DFT results

Compound  Space group  System  Method  Remark  Result  observed
ordered Ge0.125Si0.875  R3, No. 146  +3.38% shear strain between [1-100] and [0001]  Tersoff (force field)  -  E(ε) − E(0) 2.639 meV atom⁻¹; tangential stress 1.339 GPa  -
ZrMoN2  R-3m  -  DFT (r2SCAN)  -  density of electronic states g(E) within roughly 0.2 eV on either side of the Fermi level 0.511 states/eV per atom  -
Hf2N2O  I4/mmm  -  DFT (PBEsol)  -  volume per atom 17.0 Å^3/atom  -
LaLuCO  R3m, No. 160  -  DFT (PBEsol)  doubtful  softest optical mode frequency at q = 0 (negative if unstable) -159.4 cm⁻¹  -
SiGe7  Pmm2  +2.25% shear strain between [100] and [010]  DFT (r2SCAN)  -  softest optical mode frequency at q = 0 (negative if unstable) 80.56 cm⁻¹  -
wurtzite silicon carbide  -  -  DFT (PBEsol)  -  arithmetic mean of the Voigt and Reuss shear moduli 184.7 GPa; polycrystalline Young's modulus (Hill) 433.8 GPa; relative energy vs. the R-3m polymorph -332.4 meV atom⁻¹; Poisson's ratio (Hill) 0.174; Vickers hardness predicted by an empirical model 27.89 GPa  SiC (phase not stated): Young's modulus 470 GPa (whisker), Poisson's ratio 0.19 (298 K), Knoop hardness 2500 kgf/mm² (CVD); SiC (α, P63mc): shear modulus 178 GPa (ceramic, 298 K, sintered)
PbSiCSn  Pmm2, No. 25  -  rev-vdW-DF2  -  a-axis lattice constant 3.130 Å; unit-cell parameter b 3.412 Å; c lattice constant 8.494 Å; mass density 6.701 g/cm3; mean distance to the closest neighbouring atom 2.216 Å; d_min(Si–first shell) 1.835 Å  -
magnesium iodide (MgI2)  -  freestanding sheet  vdW-DF-cx  without LO-TO splitting  ω_max(Γ) 303 cm⁻¹  -
ordered AlAs0.5Sb0.5  R3m, No. 160  +1.5% shear strain between [1-100] and [0001]  DFT (LDA)  without LO-TO splitting  ω_max(Γ) 361 cm⁻¹  -
MoS2  -  sheet  GLLB-SC  -  calculated VBM–CBM gap 2.46 eV  -
cubic perovskite cesium magnesium fluoride  -  -  HSE06@PBE  -  calculated smallest valence-to-conduction band gap at the same k-point 9.146 eV  -
SnSc2Se4  -  freestanding sheet  rev-vdW-DF2  doubtful  ionisation energy 6.14 eV  -